First-principles data

Formula & Symmetry & Case & Method & Remark & Result \\
\hline
BaDy2PdO5 & P4/mbm & free holes & HSE06 & - & Seebeck coefficient at 600 K (doping 1e+18 per cm³) 823 μV/K; Seebeck coefficient at 600 K (doping 1e+19 per cm³) 624 μV/K; Seebeck coefficient at 600 K (doping 1e+20 per cm³) 427 μV/K; Seebeck coefficient at 600 K (doping 1e+21 per cm³) 234 μV/K \\
Ba3O2Cl & C2/m & - & r2SCAN+rVV10 & - & net moment 0.00 μB/atom \\
rhombohedral LaAlO3 & R-3c & N on O's site next to Sr on La's site & HSE06 & - & metastable transition level above valence band (+4/+3) 0.34 eV; metastable transition level below conduction band (+4/+3) 5.12 eV; metastable transition level above valence band (0/-1) 1.49 eV; metastable transition level below conduction band (0/-1) 3.97 eV \\
Ti5MnSb2 & I4/mcm & - & r2SCAN with spin–orbit coupling & - & orbital moments (spins along c, Mn) 0.003 μB; orbital moments (spins along a, Mn) 0.005 μB \\
NbVIr2 & P4/mmm & - & r2SCAN & - & field gradient Vzz (Ir) 7.41 ×10²¹ V/m²; field gradient's asymmetry (Ir) 0.07; quadrupole coupling size (Ir) 146 MHz; highest NQR line (Ir) 73.1 MHz \\
Ba6Ni25S27 & Pm-3m & - & r2SCAN & metallic, and in good metals electrons carry most of the heat & bulk over shear modulus 3.86; longitudinal sound speed 4.22 km/s; transverse sound speed 1.85 km/s; mean sound speed 2.09 km/s; Debye temperature 241 K; minimum lattice thermal conductivity 0.66 W/(m K) \\
YAuIn2 & P4/mmm & - & r2SCAN & - & field gradient Vzz (Au) 3.10 ×10²¹ V/m²; field gradient's asymmetry (Au) 0.00; quadrupole coupling size (Au) 41.0 MHz; highest NQR line (Au) 20.5 MHz \\
β-K2SO4-type dibarium silicate & - & substitutional Pm on the Ba site, 4c site (0.01, 0.25, 0.19), most favorable growth conditions for this defect & r2SCAN with HSE06 band edges & further charges may be stable & formation energy with Fermi level in mid gap -0.76 eV \\
ZrPtZn11 & C2/m & - & r2SCAN & - & field gradient Vzz (Pt) -4.34 ×10²¹ V/m²; field gradient's asymmetry (Pt) 0.46 \\
PtTe2 monolayer on a WSi2(110) electrode & - & - & r2SCAN+rVV10 & - & change of vacuum level on adding the sheet 0.177 eV \\
lanthanum monosilicate & P21/c & substitutional N on the O site, crystallographic site 4e at (0.29, 0.07, 0.37), synthesis conditions most favoring the defect & r2SCAN with HSE06 band edges & - & formation energy with Fermi level in mid gap 1.15 eV \\
TlHg5Cl11 & C2/m & free holes & HSE06 with spin–orbit coupling & - & Seebeck coefficient at 300 K (doping 1e+21 per cm³) 35 μV/K \\
V4SiAs2 & I4/mcm & - & r2SCAN with spin–orbit coupling & - & magnetic anisotropy constant -0.52 MJ/m³; magnetic anisotropy energy -0.083 meV per magnetic atom \\
LiHgI3 & Cmc21 & - & r2SCAN+rVV10 & - & field gradient Vzz (Hg) -17.7 ×10²¹ V/m²; field gradient's asymmetry (Hg) 0.16 \\
Ba2BiFeO5 & Cmc21 & - & r2SCAN & - & slowest magnon speed 0.26 km/s \\
La2IrPtZn4 & Amm2 & - & r2SCAN & - & field gradient Vzz (Ir) 34.9 ×10²¹ V/m²; field gradient's asymmetry (Ir) 0.73; quadrupole coupling size (Ir) 688 MHz; highest NQR line (Ir) 373 MHz; field gradient Vzz (Pt) 36.0 ×10²¹ V/m²; field gradient's asymmetry (Pt) 0.45 \\